Simulation summary

With LDA, we obtain for RhPt2Sn in P4/mmm a calculated band-gap energy of 0.00 eV.
Calculations on ordered In$_{0.5}$Ga$_{0.25}$Al$_{0.25}$P in Pm with HSE06 yield a calculated band-gap energy of 1.78 eV. Experiment gives In0.5Ga0.25Al0.25P (alloy, F-43m) a band gap of 2.25 eV (disordered alloy, at direct-indirect crossover composition).
Calculations on alpha-VIr with HSEsol yield a calculated band-gap energy of 0.00 eV.
Calculations on InB$_{3}$AsPSb$_{2}$ in P1 with HSE12 yield a calculated band-gap energy of 0.82 eV.